{"compound": "C12H25NO5", "space_group": "P1", "method": "r²SCAN+rVV10", "distance to the next valence band [eV]": 0.29}
{"compound": "CoK2F4", "space_group": "C2/m, No. 12", "method": "r²SCAN+U", "mean spins with what they induce (Co) [μB]": 3}